Formula, Symmetry, Functional, Lowest optical phonon at the zone centre (negative if imaginary) [cm⁻¹]
orthorhombic ordered W0.25Mo0.75, Cmme, EAM (force field), 54.01
trigonal intermetallic NiZnGaBi, P3m1, SevenNet-l3i5 (machine-learned potential), 86.60
Ti2Pt2GeSi, R3m, DFT-PBEsol, 89.61
orthorhombic Sn3ZnO4 (tin zinc oxide), Pmm2, SevenNet-l3i5+D3(BJ) (machine-learned potential), 66.83